Relaxed structures from a DFT study of acetylacetone (enol) adsorbed on GaN(0001), with three Cl for every four top Ga atoms

They can include metastable forms and reference structures, such as a clean host or a free molecule. Learned potentials proposed many of the starting structures, and made any amorphous part.

A slab (C5Cl9Ga48H17N48O2), relaxed in r2SCAN+rVV10 with the first 57 atoms held:
129
Lattice="11.0056 0 0 -5.5028 9.5311 0 0 0 33" pbc="T T F"
H 1.829 0.009 5
H -0.906 1.589 5
H 1.829 3.167 5
H 7.332 3.187 5
H 4.597 4.766 5
H 7.332 6.345 5
H 1.829 6.364 5
H -0.906 7.943 5
H 1.829 9.522 5
N 7.339 0.003 6.02
N 4.586 1.589 5.954
N 10.085 1.589 6.02
N 1.836 3.18 6.02
N 7.339 3.174 6.02
N -0.917 4.766 5.954
N 4.582 4.766 6.02
N -3.667 6.357 6.02
N 1.836 6.351 6.02
N -0.921 7.943 6.02
N 4.586 7.943 5.954
N -3.667 9.528 6.02
Ga 3.708 0.068 6.603
Ga 0.917 1.589 6.639
Ga 6.341 1.589 6.603
Ga 3.708 3.109 6.603
Ga -1.795 3.245 6.603
Ga 0.838 4.766 6.603
Ga 6.42 4.766 6.639
Ga -1.795 6.286 6.603
Ga 3.708 6.422 6.603
Ga 0.917 7.943 6.639
Ga 6.341 7.943 6.603
Ga 3.708 9.463 6.603
N 3.668 0 8.56
N 9.171 0 8.56
N 0.917 1.589 8.56
N 6.42 1.589 8.56
N -1.834 3.177 8.56
N 3.668 3.177 8.56
N 0.917 4.766 8.56
N 6.42 4.766 8.56
N -1.834 6.354 8.56
N 3.668 6.354 8.56
N -4.586 7.943 8.56
N 0.917 7.943 8.56
Ga 1.834 0 9.198
Ga 7.337 0 9.198
Ga -0.917 1.589 9.198
Ga 4.586 1.589 9.198
Ga 1.834 3.177 9.198
Ga 7.337 3.177 9.198
Ga -0.917 4.766 9.198
Ga 4.586 4.766 9.198
Ga -3.668 6.354 9.198
Ga 1.834 6.354 9.198
Ga -0.917 7.943 9.198
Ga 4.586 7.943 9.198
N 1.842 0.002 11.147
N 7.313 0.017 11.128
N 4.578 1.577 11.144
N 10.086 1.581 11.145
N 1.829 3.183 11.145
N 7.365 3.2 11.148
N 4.592 4.728 11.145
N -0.905 4.763 11.145
N 1.859 6.368 11.126
N 7.305 6.368 11.15
N -0.92 7.912 11.13
N 4.582 7.955 11.143
Ga 9.139 0.001 11.78
Ga 0.917 1.589 11.784
Ga 6.414 1.627 11.771
Ga 3.655 3.147 11.818
Ga -1.803 3.179 11.822
Ga 0.933 4.794 11.778
Ga 6.42 4.767 11.816
Ga -1.863 6.328 11.778
Ga 3.703 6.338 11.762
Ga 0.917 7.944 11.753
Ga 6.402 7.969 11.822
Ga -1.818 9.501 11.782
N 9.07 0.011 13.725
N 0.916 1.591 13.711
N 6.403 1.677 13.699
N 0.981 4.851 13.722
N -1.898 6.29 13.71
N 3.751 6.319 13.684
N 0.918 7.946 13.681
N -1.793 9.432 13.729
N 3.632 3.095 13.79
N -1.75 3.182 13.795
N 6.419 4.769 13.768
N 6.368 8.014 13.798
Ga 7.23 0.041 14.336
Ga 1.925 6.431 14.326
Ga -0.895 7.826 14.342
Ga 1.867 0.044 14.399
Ga 4.58 1.495 14.44
Ga 10.107 1.538 14.4
Ga 1.782 3.187 14.399
Ga 7.386 3.21 14.404
Ga 4.585 4.705 14.399
Ga -0.829 4.799 14.449
Ga 7.286 6.382 14.412
Ga 4.502 7.982 14.428
Cl 2.864 7.39 16.219
Cl 5.975 0.366 16.25
Cl 10.394 0.427 16.342
Cl 2.724 0.922 16.313
Cl 0.584 3.54 16.308
Cl -0.521 6.622 16.259
Cl 7.804 3.291 16.538
Cl 4.355 4.323 16.525
Cl 7.03 6.77 16.538
H 8.28 1.093 18.42
H 5.495 5.465 18.856
O 1.505 7.995 19.145
H 2.141 6.618 19.216
C 7.866 0.678 19.344
O 2.94 5.983 19.334
C 2.514 8.717 19.328
H 6.815 0.95 19.408
C 3.97 6.783 19.509
C 3.813 8.149 19.504
C 5.268 6.093 19.72
H 4.671 8.788 19.658
H 6.077 6.804 19.87
H 8.425 1.121 20.17
H 5.193 5.434 20.587

A slab (C5Cl9Ga48H17N48O2), relaxed in r2SCAN+rVV10 with the first 57 atoms held:
129
Lattice="11.0056 0 0 -5.5028 9.5311 0 0 0 33" pbc="T T F"
H 1.829 0.009 5
H -0.906 1.589 5
H 1.829 3.167 5
H 7.332 3.187 5
H 4.597 4.766 5
H 7.332 6.345 5
H 1.829 6.364 5
H -0.906 7.943 5
H 1.829 9.522 5
N 7.339 0.003 6.02
N 4.586 1.589 5.954
N 10.085 1.589 6.02
N 1.836 3.18 6.02
N 7.339 3.174 6.02
N -0.917 4.766 5.954
N 4.582 4.766 6.02
N -3.667 6.357 6.02
N 1.836 6.351 6.02
N -0.921 7.943 6.02
N 4.586 7.943 5.954
N -3.667 9.528 6.02
Ga 3.708 0.068 6.603
Ga 0.917 1.589 6.639
Ga 6.341 1.589 6.603
Ga 3.708 3.109 6.603
Ga -1.795 3.245 6.603
Ga 0.838 4.766 6.603
Ga 6.42 4.766 6.639
Ga -1.795 6.286 6.603
Ga 3.708 6.422 6.603
Ga 0.917 7.943 6.639
Ga 6.341 7.943 6.603
Ga 3.708 9.463 6.603
N 3.668 0 8.56
N 9.171 0 8.56
N 0.917 1.589 8.56
N 6.42 1.589 8.56
N -1.834 3.177 8.56
N 3.668 3.177 8.56
N 0.917 4.766 8.56
N 6.42 4.766 8.56
N -1.834 6.354 8.56
N 3.668 6.354 8.56
N -4.586 7.943 8.56
N 0.917 7.943 8.56
Ga 1.834 0 9.198
Ga 7.337 0 9.198
Ga -0.917 1.589 9.198
Ga 4.586 1.589 9.198
Ga 1.834 3.177 9.198
Ga 7.337 3.177 9.198
Ga -0.917 4.766 9.198
Ga 4.586 4.766 9.198
Ga -3.668 6.354 9.198
Ga 1.834 6.354 9.198
Ga -0.917 7.943 9.198
Ga 4.586 7.943 9.198
N 1.842 0.002 11.145
N 7.313 0.014 11.126
N 4.578 1.579 11.143
N 10.086 1.581 11.145
N 1.829 3.183 11.147
N 7.367 3.202 11.145
N 4.59 4.731 11.15
N -0.903 4.765 11.144
N 1.863 6.367 11.13
N 7.303 6.367 11.148
N -0.92 7.914 11.128
N 4.582 7.955 11.145
Ga 9.139 0 11.778
Ga 0.917 1.588 11.784
Ga 6.417 1.627 11.762
Ga 3.655 3.148 11.821
Ga -1.8 3.181 11.818
Ga 0.936 4.795 11.782
Ga 6.419 4.765 11.816
Ga -1.865 6.331 11.771
Ga 3.705 6.343 11.778
Ga 0.916 7.942 11.753
Ga 6.403 7.969 11.822
Ga -1.819 9.503 11.78
N 9.066 0.013 13.721
N 0.916 1.587 13.711
N 6.411 1.678 13.684
N 0.983 4.851 13.729
N -1.903 6.296 13.698
N 3.756 6.331 13.71
N 0.914 7.942 13.681
N -1.793 9.439 13.724
N 3.633 3.096 13.798
N -1.745 3.187 13.79
N 6.418 4.763 13.768
N 6.373 8.013 13.794
Ga 7.226 0.041 14.325
Ga 1.924 6.431 14.341
Ga -0.899 7.83 14.336
Ga 1.869 0.041 14.4
Ga 4.595 1.496 14.426
Ga 10.107 1.539 14.399
Ga 1.78 3.183 14.399
Ga 7.39 3.207 14.398
Ga 4.587 4.708 14.412
Ga -0.834 4.809 14.439
Ga 7.284 6.38 14.404
Ga 4.512 8.002 14.449
Cl 5.921 0.375 16.217
Cl -0.554 6.578 16.249
Cl 10.397 0.327 16.308
Cl 2.684 0.837 16.345
Cl 0.597 3.486 16.314
Cl 2.78 7.359 16.258
Cl 7.837 3.199 16.524
Cl 4.378 4.292 16.538
Cl 7.004 6.704 16.537
H -2.356 8.223 18.432
H 6.269 3.611 18.843
O 0.574 8.422 19.13
H 6.952 0.13 19.199
O 7.103 1.14 19.316
C -1.772 8.058 19.342
C -0.555 8.935 19.319
H -1.481 7.011 19.388
C 4.791 0.813 19.495
C 5.895 1.632 19.497
H 3.809 1.236 19.654
C 5.844 3.1 19.709
H 4.825 3.446 19.867
H -2.418 8.31 20.185
H 6.459 3.365 20.573

A slab (C5Cl9Ga48H17N48O2), relaxed in r2SCAN+rVV10 with the first 57 atoms held:
129
Lattice="11.0056 0 0 -5.5028 9.5311 0 0 0 33" pbc="T T F"
H 1.829 0.009 5
H -0.906 1.589 5
H 1.829 3.167 5
H 7.332 3.187 5
H 4.597 4.766 5
H 7.332 6.345 5
H 1.829 6.364 5
H -0.906 7.943 5
H 1.829 9.522 5
N 7.339 0.003 6.02
N 4.586 1.589 5.954
N 10.085 1.589 6.02
N 1.836 3.18 6.02
N 7.339 3.174 6.02
N -0.917 4.766 5.954
N 4.582 4.766 6.02
N -3.667 6.357 6.02
N 1.836 6.351 6.02
N -0.921 7.943 6.02
N 4.586 7.943 5.954
N -3.667 9.528 6.02
Ga 3.708 0.068 6.603
Ga 0.917 1.589 6.639
Ga 6.341 1.589 6.603
Ga 3.708 3.109 6.603
Ga -1.795 3.245 6.603
Ga 0.838 4.766 6.603
Ga 6.42 4.766 6.639
Ga -1.795 6.286 6.603
Ga 3.708 6.422 6.603
Ga 0.917 7.943 6.639
Ga 6.341 7.943 6.603
Ga 3.708 9.463 6.603
N 3.668 0 8.56
N 9.171 0 8.56
N 0.917 1.589 8.56
N 6.42 1.589 8.56
N -1.834 3.177 8.56
N 3.668 3.177 8.56
N 0.917 4.766 8.56
N 6.42 4.766 8.56
N -1.834 6.354 8.56
N 3.668 6.354 8.56
N -4.586 7.943 8.56
N 0.917 7.943 8.56
Ga 1.834 0 9.198
Ga 7.337 0 9.198
Ga -0.917 1.589 9.198
Ga 4.586 1.589 9.198
Ga 1.834 3.177 9.198
Ga 7.337 3.177 9.198
Ga -0.917 4.766 9.198
Ga 4.586 4.766 9.198
Ga -3.668 6.354 9.198
Ga 1.834 6.354 9.198
Ga -0.917 7.943 9.198
Ga 4.586 7.943 9.198
N 1.842 0.001 11.146
N 7.313 0.017 11.128
N 4.576 1.578 11.144
N 10.086 1.582 11.145
N 1.83 3.184 11.145
N 7.365 3.201 11.147
N 4.593 4.729 11.146
N -0.904 4.763 11.144
N 1.86 6.368 11.127
N 7.305 6.368 11.15
N -0.92 7.912 11.129
N 4.582 7.955 11.143
Ga 9.139 0.001 11.779
Ga 0.917 1.589 11.783
Ga 6.413 1.627 11.769
Ga 3.655 3.148 11.82
Ga -1.803 3.18 11.82
Ga 0.934 4.794 11.778
Ga 6.42 4.767 11.818
Ga -1.863 6.329 11.777
Ga 3.704 6.339 11.766
Ga 0.916 7.944 11.751
Ga 6.402 7.969 11.822
Ga -1.819 9.501 11.781
N 9.07 0.013 13.723
N 0.917 1.59 13.71
N 6.4 1.677 13.696
N 0.982 4.851 13.722
N -1.898 6.291 13.708
N 3.753 6.323 13.691
N 0.917 7.945 13.677
N -1.794 9.431 13.726
N 3.633 3.099 13.795
N -1.749 3.184 13.793
N 6.42 4.768 13.771
N 6.37 8.014 13.798
Ga 7.229 0.042 14.33
Ga 1.924 6.431 14.323
Ga -0.895 7.827 14.341
Ga 1.868 0.045 14.4
Ga 4.578 1.493 14.438
Ga 10.107 1.54 14.397
Ga 1.781 3.186 14.398
Ga 7.386 3.207 14.403
Ga 4.586 4.708 14.405
Ga -0.829 4.801 14.447
Ga 7.288 6.382 14.414
Ga 4.505 7.989 14.432
Cl 5.972 0.353 16.236
Cl 2.842 7.389 16.222
Cl 10.416 0.392 16.327
Cl 2.737 0.93 16.309
Cl 0.578 3.527 16.305
Cl -0.524 6.615 16.256
Cl 7.817 3.243 16.535
Cl 4.377 4.335 16.539
Cl 7.037 6.755 16.541
H 5.624 2.377 18.673
H 4.546 8.295 18.928
H 3.85 6.651 19.059
O 1.468 7.435 19.309
C 2.441 8.222 19.4
H 0.322 8.413 19.357
O -0.076 9.361 19.419
C 7.752 0.104 19.476
C 6.477 0.619 19.491
H 8.601 0.77 19.534
C 3.833 7.663 19.461
C 6.16 2.067 19.575
H 7.058 2.67 19.675
H 5.495 2.248 20.422
H 4.152 7.626 20.507

A slab (C5Cl9Ga48H17N48O2), relaxed in r2SCAN+rVV10 with the first 57 atoms held:
129
Lattice="11.0056 0 0 -5.5028 9.5311 0 0 0 33" pbc="T T F"
H 1.829 0.009 5
H -0.906 1.589 5
H 1.829 3.167 5
H 7.332 3.187 5
H 4.597 4.766 5
H 7.332 6.345 5
H 1.829 6.364 5
H -0.906 7.943 5
H 1.829 9.522 5
N 7.339 0.003 6.02
N 4.586 1.589 5.954
N 10.085 1.589 6.02
N 1.836 3.18 6.02
N 7.339 3.174 6.02
N -0.917 4.766 5.954
N 4.582 4.766 6.02
N -3.667 6.357 6.02
N 1.836 6.351 6.02
N -0.921 7.943 6.02
N 4.586 7.943 5.954
N -3.667 9.528 6.02
Ga 3.708 0.068 6.603
Ga 0.917 1.589 6.639
Ga 6.341 1.589 6.603
Ga 3.708 3.109 6.603
Ga -1.795 3.245 6.603
Ga 0.838 4.766 6.603
Ga 6.42 4.766 6.639
Ga -1.795 6.286 6.603
Ga 3.708 6.422 6.603
Ga 0.917 7.943 6.639
Ga 6.341 7.943 6.603
Ga 3.708 9.463 6.603
N 3.668 0 8.56
N 9.171 0 8.56
N 0.917 1.589 8.56
N 6.42 1.589 8.56
N -1.834 3.177 8.56
N 3.668 3.177 8.56
N 0.917 4.766 8.56
N 6.42 4.766 8.56
N -1.834 6.354 8.56
N 3.668 6.354 8.56
N -4.586 7.943 8.56
N 0.917 7.943 8.56
Ga 1.834 0 9.198
Ga 7.337 0 9.198
Ga -0.917 1.589 9.198
Ga 4.586 1.589 9.198
Ga 1.834 3.177 9.198
Ga 7.337 3.177 9.198
Ga -0.917 4.766 9.198
Ga 4.586 4.766 9.198
Ga -3.668 6.354 9.198
Ga 1.834 6.354 9.198
Ga -0.917 7.943 9.198
Ga 4.586 7.943 9.198
N 1.842 0.001 11.145
N 7.313 0.017 11.127
N 4.577 1.579 11.143
N 10.086 1.581 11.145
N 1.829 3.184 11.146
N 7.365 3.201 11.147
N 4.591 4.731 11.149
N -0.903 4.763 11.144
N 1.862 6.367 11.128
N 7.303 6.367 11.148
N -0.919 7.913 11.128
N 4.582 7.955 11.144
Ga 9.139 0.001 11.779
Ga 0.917 1.589 11.783
Ga 6.414 1.627 11.768
Ga 3.655 3.149 11.821
Ga -1.803 3.18 11.82
Ga 0.936 4.795 11.781
Ga 6.42 4.766 11.818
Ga -1.864 6.33 11.771
Ga 3.705 6.342 11.774
Ga 0.918 7.942 11.751
Ga 6.402 7.969 11.822
Ga -1.819 9.502 11.779
N 9.067 0.014 13.723
N 0.917 1.589 13.71
N 6.402 1.677 13.694
N 0.984 4.851 13.726
N -1.9 6.294 13.698
N 3.755 6.33 13.702
N 0.918 7.942 13.677
N -1.795 9.434 13.723
N 3.632 3.099 13.795
N -1.749 3.184 13.794
N 6.42 4.765 13.77
N 6.371 8.013 13.796
Ga 7.227 0.041 14.327
Ga 1.926 6.432 14.338
Ga -0.896 7.829 14.331
Ga 1.867 0.043 14.399
Ga 4.582 1.494 14.433
Ga 10.109 1.538 14.398
Ga 1.781 3.185 14.398
Ga 7.386 3.206 14.406
Ga 4.586 4.71 14.407
Ga -0.832 4.805 14.437
Ga 7.288 6.382 14.405
Ga 4.508 7.999 14.448
Cl 5.952 0.342 16.226
Cl -0.532 6.583 16.239
Cl 2.812 7.367 16.249
Cl 10.427 0.338 16.308
Cl 2.728 0.898 16.321
Cl 0.584 3.496 16.309
Cl 7.819 3.212 16.537
Cl 4.38 4.321 16.537
Cl 7.043 6.734 16.538
H 5.77 2.669 18.6
H -2.196 7.008 18.968
O 7.004 0.463 19.313
H -0.884 5.844 19.312
O 0.913 7.591 19.272
H 1.542 8.968 19.269
C 5.723 0.733 19.449
C -0.293 7.893 19.438
C 5.395 2.179 19.501
C -0.712 9.257 19.516
H 4.323 2.344 19.585
C -1.316 6.805 19.582
H -1.759 9.5 19.633
H 5.904 2.643 20.349
H -1.651 6.762 20.622

A slab (C5Cl9Ga48H17N48O2), relaxed in r2SCAN+rVV10 with the first 57 atoms held:
129
Lattice="11.0056 0 0 -5.5028 9.5311 0 0 0 33" pbc="T T F"
H 1.829 0.009 5
H -0.906 1.589 5
H 1.829 3.167 5
H 7.332 3.187 5
H 4.597 4.766 5
H 7.332 6.345 5
H 1.829 6.364 5
H -0.906 7.943 5
H 1.829 9.522 5
N 7.339 0.003 6.02
N 4.586 1.589 5.954
N 10.085 1.589 6.02
N 1.836 3.18 6.02
N 7.339 3.174 6.02
N -0.917 4.766 5.954
N 4.582 4.766 6.02
N -3.667 6.357 6.02
N 1.836 6.351 6.02
N -0.921 7.943 6.02
N 4.586 7.943 5.954
N -3.667 9.528 6.02
Ga 3.708 0.068 6.603
Ga 0.917 1.589 6.639
Ga 6.341 1.589 6.603
Ga 3.708 3.109 6.603
Ga -1.795 3.245 6.603
Ga 0.838 4.766 6.603
Ga 6.42 4.766 6.639
Ga -1.795 6.286 6.603
Ga 3.708 6.422 6.603
Ga 0.917 7.943 6.639
Ga 6.341 7.943 6.603
Ga 3.708 9.463 6.603
N 3.668 0 8.56
N 9.171 0 8.56
N 0.917 1.589 8.56
N 6.42 1.589 8.56
N -1.834 3.177 8.56
N 3.668 3.177 8.56
N 0.917 4.766 8.56
N 6.42 4.766 8.56
N -1.834 6.354 8.56
N 3.668 6.354 8.56
N -4.586 7.943 8.56
N 0.917 7.943 8.56
Ga 1.834 0 9.198
Ga 7.337 0 9.198
Ga -0.917 1.589 9.198
Ga 4.586 1.589 9.198
Ga 1.834 3.177 9.198
Ga 7.337 3.177 9.198
Ga -0.917 4.766 9.198
Ga 4.586 4.766 9.198
Ga -3.668 6.354 9.198
Ga 1.834 6.354 9.198
Ga -0.917 7.943 9.198
Ga 4.586 7.943 9.198
N 1.834 0.002 11.14
N 4.58 1.586 11.135
N 7.354 3.206 11.122
N 4.583 4.757 11.144
N 1.836 6.351 11.145
N 7.333 6.358 11.141
N -0.92 7.933 11.137
N 4.58 7.941 11.145
N 1.827 9.52 11.132
N 10.084 1.586 11.152
N 1.835 3.179 11.151
N -0.91 4.772 11.152
Ga 6.433 1.614 11.709
Ga 0.92 1.589 11.794
Ga -1.827 3.188 11.794
Ga 3.669 3.17 11.806
Ga 0.923 4.768 11.809
Ga 6.414 4.775 11.799
Ga 3.672 6.348 11.806
Ga -1.845 6.354 11.797
Ga 0.908 7.928 11.788
Ga 6.413 7.945 11.798
Ga -1.832 9.519 11.777
Ga 3.657 9.521 11.789
N 6.459 1.652 13.613
N 0.913 1.584 13.728
N 6.413 4.779 13.724
N 3.674 6.336 13.742
N 0.902 7.928 13.73
N 6.406 7.955 13.732
N -1.819 9.512 13.729
N 3.681 3.131 13.773
N -1.812 3.207 13.759
N 0.925 4.768 13.775
N -1.845 6.366 13.753
N 3.619 9.523 13.751
Ga 7.269 0.03 14.283
Ga 4.658 1.545 14.274
Ga 10.083 1.57 14.338
Ga -0.908 4.809 14.341
Ga 1.839 3.154 14.432
Ga 7.339 3.214 14.377
Ga 4.593 4.754 14.438
Ga 1.86 6.361 14.42
Ga 7.306 6.365 14.415
Ga -0.914 7.947 14.418
Ga 4.575 7.929 14.426
Ga -3.674 9.529 14.378
Cl 5.88 0.392 16.127
O -1.012 7.293 16.206
Cl 2.129 0.04 16.503
Cl 10.024 1.522 16.512
Cl 7.312 3.081 16.53
H -1.009 3.416 16.461
O -0.987 4.435 16.453
Cl 1.765 3.195 16.58
Cl 4.534 4.571 16.563
Cl 7.28 6.285 16.553
Cl 1.768 6.525 16.561
Cl 4.538 7.996 16.562
C -1.021 7.307 17.463
C -0.949 4.814 17.753
H -1.338 9.429 17.836
C -0.959 6.094 18.19
C -1.069 8.516 18.34
H -0.066 3.06 18.58
H 9.179 3.088 18.629
C -0.932 3.704 18.741
H -0.078 8.625 18.793
H -1.775 8.322 19.149
H -0.944 6.198 19.265
H -0.901 4.111 19.747
